Within rSCAN, Mg5Lu (P4/mmm) (remark: doubtful: it includes the strain energy of another functional's geometry) is found to have an energy of formation of -0.02 eV/atom. YbAg2 (Fd-3m) was studied in PBEsol (remark: doubtful: two programs disagree under PBEsol), where its energy of formation equals -0.37 eV/atom. V2NiAl2B2 (Cmmm) was studied in PBEsol, where its energy of formation equals -0.66 eV/atom. Within MACE-MPA-0 (machine-learned potential), Mg2ScTaO6 (R3) is found to have an energy of formation of -3.16 eV/atom. In experiments on CuMoO4 (P-1), the formation enthalpy is -225 kcal/mol (298 K). cupric molybdate (CuMoO4) (Cmcm) was studied in optB88-vdW (remark: doubtful: it includes the strain energy of another functional's geometry), where its energy of formation equals -1.63 eV/atom. Within TPSS, MgSc3Au2 (P4/mmm) (remark: doubtful: it includes the strain energy of another functional's geometry) is found to have an energy of formation of -0.54 eV/atom. Within r2SCAN, MgAu4As2 (P4_2/mnm) (remark: doubtful: it relaxed to a cell whose proportions differ from the given one's by over 8%) is found to have an energy of formation of -0.02 eV/atom. Ru4AgGa5 (P4/mmm) was studied in r2SCAN+SOC, where its energy of formation equals -0.26 eV/atom. Within PBEsol, ZnIn4As4S (R3m) is found to have an energy of formation of -0.26 eV/atom. Within BLYP, Hf4Pd5In (P4/mmm) (remark: doubtful: it includes the strain energy of another functional's geometry) is found to have an energy of formation of -0.59 eV/atom. Within r2SCAN+D3(BJ), C6H18N8O6S2 (P-1) is found to have an energy of formation of -0.56 eV/atom. Within LDA, CdGeBr4 (C2/m) (remark: doubtful: it includes the strain energy of another functional's geometry) is found to have an energy of formation of -0.97 eV/atom.